crystal  symmetry  method  result
TlCu<sub>6</sub>O<sub>8</sub>Br  Fm-3m, no. 225  r²SCAN  Cu–O nearest-neighbor distance 1.91 Å; Tl–O nearest-neighbor distance 2.31 Å; Cu–Br nearest-neighbor distance 3.25 Å
Y<sub>3</sub>ScAu<sub>4</sub>  P4/mmm, no. 123  r²SCAN  Sc–Au nearest-neighbor distance 2.94 Å; Y–Au nearest-neighbor distance 3.08 Å
Ag<sub>2</sub>HfTe<sub>3</sub>  P2<sub>1</sub>/m, no. 11  r2SCAN+rVV10  Hf–Te nearest-neighbor distance 2.72 Å; Ag–Te nearest-neighbor distance 2.78 Å
Cu2MnO4  Fddd  r2SCAN+U  Cu–O nearest-neighbor distance 1.86 Å; Mn–O nearest-neighbor distance 1.92 Å